Simulation summary

Pt(cod)(a) + O(a) → Pt(a) + cyclo[CH(O)CH₂CH₂CHCHCH₂CH₂CH](a) on the Pt(111) facet (cod: 1,5-cyclooctadiene) was studied in rev-vdW-DF2 (remark: the saddle is only one stage's, and another may be higher; DFT didn't follow the whole path), where its Pt-C distance in the transition state (breaking bond) equals 2.62 Å, its C-O distance in the transition state (forming bond) equals 1.43 Å, its magnitude of the transition state's imaginary frequency (rigid slab) equals 142 cm-1, its net Bader charge on the adsorbate in the transition state equals -0.27 e and its zero-point correction to the forward barrier equals -0.06 eV.